Simulation summary

Compound & Space group & Functional & Remark & Result \\
\hline
Br6 Li2 Re1 & P-31m, trigonal & r2SCAN+rVV10 & not the ground state; doubtful & harmonic average of the effective mass of holes over crystal directions 1.442 m_0 \\
Al3 N2 P1 & Cmc21, orthorhombic & vdW-DF-C09 & - & computed minimum direct band gap 2.595 eV \\